DFT results

[r²SCAN + spin-orbit coupling] C6H9BBr3P [No. 14]: valence-band spin-splitting energy = 0.00 meV, spin-splitting coefficient αVB = 0.00 eV Å, magnitude of the conduction-band spin splitting = 0.00 meV, spin-splitting strength α in the conduction band = 0.00 eV Å
[r²SCAN + spin-orbit coupling] La2MgZrO6 [No. 14]: valence-band spin-splitting energy = 0.00 meV, spin-splitting coefficient αVB = 0.00 eV Å, magnitude of the conduction-band spin splitting = 0.00 meV, spin-splitting strength α in the conduction band = 0.00 eV Å
[r²SCAN + spin-orbit coupling] NASICON-type caesium zirconium phosphate: valence-band spin-splitting energy = 0.00 meV, spin-splitting coefficient αVB = 0.00 eV Å, magnitude of the conduction-band spin splitting = 0.00 meV, spin-splitting strength α in the conduction band = 0.00 eV Å
[r²SCAN + spin-orbit coupling] Na4Ge2S5 [No. 2]: valence-band spin-splitting energy = 0.00 meV, spin-splitting coefficient αVB = 0.00 eV Å, magnitude of the conduction-band spin splitting = 0.00 meV, spin-splitting strength α in the conduction band = 0.00 eV Å
[r²SCAN + spin-orbit coupling] Ag2GeTe3 [No. 36]: valence-band spin-splitting energy = 180 meV, spin-splitting coefficient αVB = 2.8 eV Å, magnitude of the conduction-band spin splitting = 66 meV, spin-splitting strength α in the conduction band = 1.9 eV Å
[r²SCAN + spin-orbit coupling] BaCa2Ti2H14 [No. 139]: valence-band spin-splitting energy = 0.00 meV, spin-splitting coefficient αVB = 0.00 eV Å, magnitude of the conduction-band spin splitting = 0.00 meV, spin-splitting strength α in the conduction band = 0.00 eV Å
[r²SCAN + spin-orbit coupling] Na3TlO2 [No. 62]: valence-band spin-splitting energy = 0.00 meV, spin-splitting coefficient αVB = 0.00 eV Å, magnitude of the conduction-band spin splitting = 0.00 meV, spin-splitting strength α in the conduction band = 0.00 eV Å
[r²SCAN + spin-orbit coupling] Rb2CdSiTe4 [No. 121]: valence-band spin-splitting energy = 0.00 meV, magnitude of the conduction-band spin splitting = 0.00 meV, spin-splitting strength α in the conduction band = 0.06 eV Å